First-principles data

r2SCAN shifted to the HSE06 gap gives GdHS [P-6m2, hexagonal] an ordinary index no at 589 nm (E ⊥ c) of 2.80 and an index of refraction along c at a wavelength of 589 nm of 2.76.
r2SCAN meta-GGA predicts that iridium-193 Mössbauer spectra of MgIr2Al [Fm-3m, cubic] has an Ir Mössbauer shift δ (w.r.t. Ir metal) of -0.39 mm/s and an iridium quadrupole splitting Δ of 0.00 mm/s.
r2SCAN+rVV10 gives LaPTe [Pnma, orthorhombic] a ħω_p of 0.48 eV, a root-mean-square Fermi velocity of 2.51 ×10⁵ m/s, a product of resistivity and mean free path of 563 ×10⁻¹⁶ Ω m², a min. plasma freq. of 0.34 eV, a largest principal plasma frequency of 0.56 eV and a ρ0λ along the best axis of 401 ×10⁻¹⁶ Ω m².
r2SCAN meta-GGA gives CaGa2P2 [R-3m] an average electron effective mass of 0.36 m0.
r2SCAN+U predicts that Mn5V2O8(OH)4 [C2/m, monoclinic] has an average volume of manganese atoms by Bader partitioning of 9.8 Å^3, an average volume of vanadium atoms by Bader partitioning of 7.6 Å^3, an average volume of oxygen atoms by Bader partitioning of 14.3 Å^3 and an average volume of hydrogen atoms by Bader partitioning of 2.0 Å^3.
HSE06 hybrid DFT predicts that Ba3La2UN6 [C2/m, monoclinic] has a theoretical band gap Eg of 1.13 eV.
HSE06 hybrid DFT gives KRuH2Br8 [C2/m, monoclinic] a theoretical band gap Eg of 0.86 eV.
r2SCAN meta-GGA predicts that BaSrAg5Al5 [Amm2] has a Ba 5p electron count per atom (filled states) of 6.0, a centre of gravity of the occupied Ba 5p states with respect to the Fermi energy of -13.86 eV, an Ag 4d electron count per atom (filled states) of 9.8, a centre of gravity of the occupied Ag 4d states with respect to the Fermi energy of -5.45 eV, an Al 3p electron count per atom (filled states) of 2.7 and a centre of gravity of the occupied Al 3p states with respect to the Fermi energy of -3.05 eV.
r2SCAN+rVV10 gives La5InSe8 [I-4, tetragonal] a zz component of the In electric-field-gradient tensor in its principal axis system of 3.48 ×10²¹ V/m², a quadrupole asymmetry parameter for indium of 0.00, an In quadrupolar coupling constant CQ (absolute value) of 65.0 MHz and a highest-frequency In NQR line of 10.8 MHz.
r2SCAN meta-GGA predicts that TaGaAl [Cmcm] has a worst-axis resistivity scaling figure of merit ρ0 × λ of 25.4 ×10⁻¹⁶ Ω m².
r2SCAN+U predicts that Na3CoPd3O8 [C2/m, monoclinic] has an electron density-of-states effective mass of 1.2 m0, an effective density of states for electrons at T = 300 K of 3.5e+19 cm^-3, an energy offset of the next same-spin conduction band of 0.03 eV, a mh of 4.8 m0, a hole DOS effective mass of 4.8 m0 and an effective density of states in the valence band at 300 K of 2.7e+20 cm^-3.
r2SCAN+rVV10 predicts that Cs2MnS2 [Ibam] has a Pugh's ductility index (B/G) of 3.99, a longitudinal wave speed cL of 2.91 km/s, a speed of sound (transverse waves) of 1.26 km/s, an average speed of sound of 1.43 km/s, a Debye temperature TD of 134 K and a κ_min of 0.30 W/mK.